{"compound": "aqueous species Cr(C2H7O7P2)(H2O)5²⁺", "system": "octahedral, quartet, ligand bound by 1 phosphoryl O, protonated at alcohol O and phosphoryl O ×3; ligand, in any protonation state: 1-hydroxyethane-1,1-diphosphonate", "method": "B3LYP-D4/C-PCM with no outer waters", "maximum harmonic vibrational wavenumber [cm^-1]": 3788}
{"compound": "aqueous species Cd(C3H4N2)2(H2O)4²⁺", "system": "octahedral, singlet, ligand bound by 2 ring N, protonated at ring N ×2; ligand, in any protonation state: imidazole", "method": "B3LYP-D4/C-PCM with no outer waters", "maximum harmonic vibrational wavenumber [cm^-1]": 3833}
{"compound": "aqueous [La(C10H12N2O8)(H2O)3]⁻", "system": "roughly capped square antiprismatic, singlet, ligand bound by 2 amine N and 4 carboxyl O; ligand, in any protonation state: ethylenediaminetetraacetate", "method": "B3LYP-D4/C-PCM with no outer waters", "maximum harmonic vibrational wavenumber [cm^-1]": 3821}
{"compound": "aqueous [Y(C4H3O6)(H2O)6]", "system": "capped square antiprismatic, singlet, ligand bound by 1 alcohol O and 2 carboxyl O, protonated at alcohol O; ligand, in any protonation state: L-tartrate", "method": "B3LYP-D4/C-PCM with no outer waters", "maximum harmonic vibrational wavenumber [cm^-1]": 3838}